Simulation summary

Compound  Symmetry  Method  Mean distance from F to its 4 nearest neighbours [Å]  Mean distance from Cl to its 4 nearest neighbours [Å]
monoclinic Ti4Pb2O9ClF  Cm  r2SCAN  2.474  2.876